First-principles data

Crystal & Case & Method & Remark & Energy relative to the wurtzite-type (B4) structure [meV per formula unit] \\
\hline
(Ca, Hf) co-doped layered hexagonal Al₀.₇₅Sc₀.₂₅N with 4.17% Ca and 4.17% Hf on the cation sites, layers held flat & fully relaxed Al₃₂Sc₁₂Hf₂Ca₂N₄₈ supercell, one special quasi-random structure & DFT (LDA) & not checked against measurements & 52.3 \\
zinc blende AlN co-doped with 25% Sr and 25% Sn on the cation sites & fully relaxed Al₂₄Sr₁₂Sn₁₂N₄₈ supercell, one special quasi-random structure & DFT (PBEsol) & not checked against measurements & 85.7 \\
rocksalt-structured ZnO with substitutional Hf (4.17% of cation sites) and charge-compensating cation vacancies (4.17% of cation sites) & fully relaxed Zn₄₄Hf₂O₄₈ supercell, one special quasi-random structure & DFT (PBEsol) & the same calculation in r2SCAN+rVV10 missed its lab check & 139.3 \\
planar-constrained layered hexagonal phase of AlN with 4.17% of the cations replaced by Zn and 4.17% of the anions by O & fully relaxed Al₄₆Zn₂N₄₆O₂ supercell, one special quasi-random structure & HSE06 on r2SCAN+rVV10 geometries & not checked against measurements & 219.0 \\
zinc-blende phase of GaN in which calcium substitution for 18.8% of the cations is compensated by vacancies on 6.25% of the nitrogen sublattice & fully relaxed Ga₃₉Ca₉N₄₅ supercell, one special quasi-random structure & HSE06 on r2SCAN+rVV10 geometries & not checked against measurements & 88.6 \\
Zn/Si co-doped rocksalt Al₀.₆₇Sc₀.₃₃N with 2.08% Zn and 2.08% Si on the cation sites & fully relaxed Al₃₀Sc₁₆SiZnN₄₈ supercell, one special quasi-random structure & DFT (LDA) & the same calculation in r2SCAN+rVV10 missed its lab check & 25.9 \\
Mg/Hf co-doped rocksalt AlN with 12.5% Mg and 12.5% Hf on the cation sites & fully relaxed Al₃₆Mg₆Hf₆N₄₈ supercell, one special quasi-random structure & HSE06 on r2SCAN+rVV10 geometries & the same calculation in r2SCAN+rVV10 missed its lab check & 139.3 \\
Li/Ti co-doped rocksalt GaN with 2.08% Li and 4.17% Ti on the cation sites & fully relaxed Ga₄₅Ti₂LiN₄₈ supercell, one special quasi-random structure & DFT (LDA) & the same calculation in r2SCAN+rVV10 missed its lab check & 765.5 \\
rock salt AlN with Mg on 4.17% of the cation sites and Ge on 4.17% of the cation sites & stress-free, one quasi-random Al44Mg2Ge2N48 cell & DFT (LDA) & the same calculation in r2SCAN+rVV10 missed its lab check & 217.9 \\
(Sr, Hf) co-doped layered hexagonal GaN with 12.5% Sr and 12.5% Hf on the cation sites, layers held flat & fully relaxed Ga₃₆Sr₆Hf₆N₄₈ supercell, one special quasi-random structure & r2SCAN+rVV10 & not checked against measurements & 327.5 \\
rock salt AlN with As on 8.33% of the anion sites & Al₄₈N₄₄As₄ supercell, zero stress & DFT (r2SCAN) & the same calculation in r2SCAN+rVV10 missed its lab check & 497.6 \\
zinc blende ZnO co-doped with 8.33% Li and 8.33% B on the cation sites & fully relaxed Zn₄₀Li₄B₄O₄₈ supercell, one special quasi-random structure & DFT (LDA) & not checked against measurements & -25.2 \\